As substituting for S in Ti4C2SSe [P-6m2] (1 in 4) was studied in SevenNet-0 (machine-learned potential), where its substitution energy equals 1.5 eV. Within DFT-LDA, Bi at the Al position in NiAs-type aluminum arsenide [P63/mmc] (1 in 18) (remark: doubtful: it includes the strain energy of another functional's geometry) is found to have a substitution energy of 1.7 eV. Neutral V_K (6-fold site) in potassium cadmium chloride (K₄CdCl₆) [No. 167] (supercell size: 44 atoms) was studied in r2SCAN meta-GGA, where its mean outward shift of the defect site's first shell of neighbours equals 0.048 Å and its largest shift of a host atom equals 0.110 Å. Fe3IrAl4 [P4/mmm] was studied in DFT (PBEsol), where its volume equals 12 Å³/atom.